| compound | case | theory | ionization potential [eV] |
|---|---|---|---|
| spinel CdRh2O4 | (311) facet | GGA-PBEsol | 4.9 |